{"compound": "CuCoCr", "space_group": "No. 44", "method": "GGA-PBEsol", "cell volume per atom [Å³/atom]": 11}
{"compound": "alpha-quartz silicon dioxide", "system": "(0001) slab, 7.3 Å film", "method": "GGA-PBEsol", "conduction band minimum below the vacuum level [eV]": 4.9, "measured": "SiO2 (phase not stated): electron affinity 0.9 eV"}
{"compound": "Ga3AlP4", "space_group": "No. 215", "method": "GGA-PBEsol", "mean clamped-ion dielectric constant": 10.02, "directionally averaged long-wavelength refractive index": 3.165, "ne − no": 0.000}
{"compound": "Hg5SeTe4", "space_group": "No. 8", "method": "Stillinger-Weber (force field)", "cell volume per atom [Å³/atom]": 33}